Computed values

ZrTi$_3$Se$_8$ (P$\bar{4}$m2), +2% biaxial strain in the (100) plane
functional: rev-vdW-DF2
N(E) within ~0.4 eV of E$_F$: 0.415 states/eV per atom

InAg$_3$O$_2$ (Cmme)
functional: DFT (LDA)
N(E) within ~0.4 eV of E$_F$: 0.133 states/eV per atom

MgRe4O8 (R-3m)
functional: DFT (LDA)
N(E) within ~0.4 eV of E$_F$: 0.235 states/eV per atom

Zr6AlSiC4 (P-6m2)
functional: TPSS
N(E) within ~0.4 eV of E$_F$: 0.291 states/eV per atom

Hf$_7$CN$_6$ (R$\bar{3}$m), +2% biaxial strain in the (0001) plane
functional: WC
N(E) within ~0.4 eV of E$_F$: 0.292 states/eV per atom

NbSn$_2$ (Fddd), -0.5% uniaxial strain along [010]
functional: DFT (r2SCAN)
N(E) within ~0.4 eV of E$_F$: 0.467 states/eV per atom

NbWMo$_2$S$_8$ (Cm)
functional: GFN1-xTB (tight binding)
remark: doubtful: the average over energy may be far from the value at the Fermi level itself, and can even change the other way
N(E) within ~0.4 eV of E$_F$: 0.362 states/eV per atom

K3TaBi2O9 (P4/mmm)
functional: DFT (r2SCAN)
remark: doubtful
N(E) within ~0.4 eV of E$_F$: 0.123 states/eV per atom

Nb3WIr4Si4 (Pm)
functional: vdW-DF
remark: doubtful: the average over energy may be far from the value at the Fermi level itself, and can even change the other way
N(E) within ~0.4 eV of E$_F$: 0.457 states/eV per atom

Ba$_8$Sb$_2$AsP (Amm2)
functional: PBEsol+D3(BJ)
N(E) within ~0.4 eV of E$_F$: 0.613 states/eV per atom

MgHgTe$_2$ (Imma)
functional: DFT (r2SCAN)
N(E) within ~0.4 eV of E$_F$: 0.302 states/eV per atom
ΔE vs. P4/mmm order: 20.64 meV per atom

CuNi$_2$O$_4$ (Fd$\bar{3}$m)
functional: PW91
remark: doubtful
N(E) within ~0.4 eV of E$_F$: 0.552 states/eV per atom